DFT results

Ca₆S₄SeTe (#5) | HSE06 | mean distance from Ca to its 6 nearest neighbours: 2.935 Å